First-principles data

| formula | symmetry | functional | formation energy [eV/atom] |
|---|---|---|---|
| Mn2MoV3 | No. 123 | r2SCAN | -0.17 |
| C12H10F3N3O | P-1 | r²SCAN+rVV10 | -0.30 |
| WZn2SrN4 | No. 121 | r2SCAN | -0.64 |
| Rh2Ca3 | No. 148 | r2SCAN | -0.30 |